r2SCAN+U gives MoO7P2 (space group C2, no. 5) a bulk modulus B_0 of 128 GPa.
r2SCAN meta-GGA gives B3Cu2Ir4 (space group Amm2, no. 38) a bulk modulus B_0 of 267 GPa.